With PET-MAD-S 1.6 (machine-learned potential), we obtain for Sr2Zn3Cd5 (P-4m2) a volume per atom of 24.1 Å3/atom.
With B3LYP, we obtain for hexagonal B₂Cl₃I₃ (P-6) (at 1 GPa) a calculated minimum vertical band gap of 4.093 eV.
With hybrid DFT (HSE06), we obtain for tetragonal MgCu₂Cl₄ (I-42m) a mass per unit volume of 2.966 g/cm3, a mean nearest-neighbor separation of 2.352 angstrom, a lattice parameter a of 5.507 angstrom, a unit-cell parameter c of 10.82 angstrom and a Mg-site bond length averaged over the 4 nearest neighbours of 2.350 angstrom.
With GAM, we obtain for monoclinic WZnO₄ (P2/c) (-2% biaxial strain in the (010) plane) (remark: doubtful) a mh* (harmonic average over directions) of 1.450 m_0.